DFT results

gallium dangling bond back-bonded to three arsenic atoms near the interface of HfO2 with the (110) surface of GaAs, 1.0 Å into the GaAs from interface 1, the upper (110) face of GaAs against HfO2, total charge 0, reaction: Ga• + H2 → Ga-H + H | HISS (remark: one path at one site in one model; an end point may not be fully relaxed; not checked against measurements) | reaction energy ΔEr with non-interacting reactants and non-interacting products 1.33 eV